Computed values

r2SCAN predicts that (O2)_i in a-InGaZnO4 (3 K/ps quench) (site beside a cavity, triplet O2 when q = 0, no metal–O bond at either end, n-type limit with E_F at the CBM, vs. O2 gas) (remark: a learned potential made the glass; not checked against measurements, and a related check on crystals missed; without dispersion; one site in one model; includes a lasting rearrangement of the glass) has an energy required to form the defect in charge state -1 of 0.50 eV and an energy required to form the defect in charge state -2 of 0.54 eV.
r²SCAN+rVV10//rev-vdW-DF2 predicts that RhCl2 on the Al/Rh-terminated (110) surface of RhAl (remark: the same calculation in rev-vdW-DF2 missed its lab check) has a formation energy w.r.t. Rh(s) + HCl(g) + H2(g) of -1.85 eV.
r2SCAN predicts that interstitial F in amorphous In-Ga-Zn oxide (In:Ga:Zn = 3:2:1) (at a site where it rests at charge -1 as a fluoride ion, with F bonded to In at 2.07 Å, Zn at 2.11 Å, Fermi level at the conduction band minimum, against ½F2) (remark: a learned potential made the glass; not checked against measurements; one site in one model) has an energy required to form the defect in charge state -1 of -2.99 eV.
rev-vdW-DF2 gives OSiO adsorbed on the Ru(0001) surface (remark: this method missed its lab check) a formation energy relative to H2O(g), SiH4(g) and H2(g) of -1.92 eV.